{"compound": "HfTiS₂Se₂", "space_group": "C2", "system": "on the lattice of HfSnS2Se2", "method": "DFT (PBEsol)", "static dielectric constant": 9.3}